We ran rev-vdW-DF2//r2SCAN+rVV10 on the reaction SnH4(g) → SnH3* + H* (dissociative adsorption) at two bonded surface atoms (bare Si and bare Si) on Si(110) with H termination away from the reaction site (1.25 nm² slab cell) (remark: not checked against measurements) and found that its energy of adsorption before reaction, with negative values for bound states is -0.53 eV and its reaction energy with the separated reactants as the zero of energy, to the product is -2.45 eV.
When the reaction Mo(CO)6 → Mo(CO)5* + CO (neutral ligand's displacement) on low-cristobalite SiO₂(101) with 4.9 single silanol groups per square nanometre (1.63 nm² slab cell) is calculated with HSE06-D3(BJ)//r2SCAN+rVV10 (remark: not checked against measurements), the energy of adsorption before reaction, with negative values for bound states is -0.61 eV, the overall reaction energy, from separated reactants to separated products is 0.34 eV, the reaction energy ΔE, separated reactants → adsorbed products (before desorption) is 0.14 eV and the desorption energy of the gas-phase product is 0.20 eV.